β-Ga2O3 (C2/m) with V on 8.33% of the Ga sites (3.2×10²¹ cm⁻³) (periodic array of neutral dopants, site beside 6 O, at the undoped r2SCAN lattice, no spin-orbit coupling) was studied in LAK on r2SCAN geometries (remark: not checked against measurements), where its mean energy of the lowest majority-spin V d level in the conduction band (above the valence band edge) equals 3.63 eV, its bottom of the lowest majority-spin V d level in the conduction band (above the valence band edge) equals 3.57 eV, its top of the lowest majority-spin V d level in the conduction band (above the valence band edge) equals 3.72 eV, its filling of the lowest majority-spin V d level in the conduction band equals 0.0 % and its share on V of the lowest majority-spin V d level in the conduction band equals 88 %.